DFT results

Sc2ZrAl (I-4m2, #119)
functional: r²SCAN
field gradient Vzz (Zr): -1.96 ×10²¹ V/m²
field gradient's asymmetry (Zr): 0.50
quadrupole coupling size (Zr): 8.36 MHz
highest NQR line (Zr): 2.40 MHz
field gradient Vzz (Al): 0.65 ×10²¹ V/m²
field gradient's asymmetry (Al): 0.08

Hf2NbVGe2 (Immm)
functional: r²SCAN
field gradient Vzz (Hf): -13.2 ×10²¹ V/m²
field gradient's asymmetry (Hf): 0.35
quadrupole coupling size (Hf): 1079 MHz
highest NQR line (Hf): 228 MHz
field gradient Vzz (Nb): -4.86 ×10²¹ V/m²
field gradient's asymmetry (Nb): 0.55